[r2SCAN] Ag2PSe3 (P212121): Ag 4d electron count per atom (filled states) = 9.9, barycentre of the filled part of the Ag 4d band referenced to the valence band edge Ev = -3.53 eV, P 3p electron count per atom (filled states) = 3.0, Se 4p electron count per atom (filled states) = 4.5, barycentre of the filled part of the Se 4p band referenced to the valence band edge Ev = -3.04 eV
[r²SCAN+rVV10] triclinic C20H24BrNO3 (P1): N 2p electron count per atom (filled states) = 3.7, barycentre of the filled part of the N 2p band referenced to the valence band edge Ev = -3.56 eV, Br 4p electron count per atom (filled states) = 5.0, barycentre of the filled part of the Br 4p band referenced to the valence band edge Ev = -2.24 eV
[r²SCAN+U] monoclinic Zn3V2Si4O14 (C2/c): O 2p electron count per atom (filled states) = 5.2, barycentre of the filled part of the O 2p band referenced to the valence band edge Ev = -4.96 eV
[r2SCAN] tetragonal GaGe2Si (I-42d): Ga 4s electron count per atom (filled states) = 1.1, centre of gravity of the occupied Ga 4s states with respect to the Fermi energy = -6.34 eV, Ga 4p electron count per atom (filled states) = 1.9, centre of gravity of the occupied Ga 4p states with respect to the Fermi energy = -3.23 eV, Ge 4s electron count per atom (filled states) = 1.3, centre of gravity of the occupied Ge 4s states with respect to the Fermi energy = -8.50 eV
[r²SCAN+rVV10] C9H16ClNO5 (P-1): N 2p electron count per atom (filled states) = 3.8, barycentre of the filled part of the N 2p band referenced to the valence band edge Ev = -8.30 eV, Cl 3p electron count per atom (filled states) = 5.6, barycentre of the filled part of the Cl 3p band referenced to the valence band edge Ev = -1.89 eV
[r²SCAN+U] tetragonal CsBa2Mn2F11 (I4/mmm): F 2p electron count per atom (filled states) = 5.7, barycentre of the filled part of the F 2p band referenced to the valence band edge Ev = -3.68 eV
[r2SCAN] orthorhombic SrRh2Zn5 (Immm): Rh 4d electron count per atom (filled states) = 9.0, centre of gravity of the occupied Rh 4d states with respect to the Fermi energy = -2.31 eV, Zn 3d electron count per atom (filled states) = 10, centre of gravity of the occupied Zn 3d states with respect to the Fermi energy = -7.23 eV
[r2SCAN] monoclinic Ni8Pt2Ge (C2/m): Ge 4p electron count per atom (filled states) = 3.2, centre of gravity of the occupied Ge 4p states with respect to the Fermi energy = -4.97 eV
[r2SCAN] monoclinic SrIrO3 (C2/c): Ir 5d electron count per atom (filled states) = 6.8, centre of gravity of the occupied Ir 5d states with respect to the Fermi energy = -4.07 eV, O 2p electron count per atom (filled states) = 5.0, centre of gravity of the occupied O 2p states with respect to the Fermi energy = -4.27 eV
[r2SCAN] orthorhombic Pd6Zn5In (Cmmm): In 5p electron count per atom (filled states) = 2.6, centre of gravity of the occupied In 5p states with respect to the Fermi energy = -3.91 eV
[r2SCAN] orthorhombic Ba6In2Sn (Immm): Sn 5s electron count per atom (filled states) = 1.8, barycentre of the filled part of the Sn 5s band referenced to the valence band edge Ev = -6.45 eV, Sn 5p electron count per atom (filled states) = 4.1, barycentre of the filled part of the Sn 5p band referenced to the valence band edge Ev = -1.06 eV
[r2SCAN] monoclinic Y6CAs2 (P2_1/c): Y 4d electron count per atom (filled states) = 2.0, C 2p electron count per atom (filled states) = 3.4, centre of gravity of the occupied C 2p states with respect to the Fermi energy = -2.33 eV, As 4s electron count per atom (filled states) = 1.5, centre of gravity of the occupied As 4s states with respect to the Fermi energy = -11.36 eV, As 4p electron count per atom (filled states) = 3.9